cubic HfPtSn (space group F-43m), start: r²SCAN | G₀W₀@r2SCAN | smallest vertical quasi-particle gap at the G₀W₀ level with an r²SCAN reference: 2.38 eV | smallest vertical gap minus band gap by single-shot GW on r2SCAN orbitals: 1.21 eV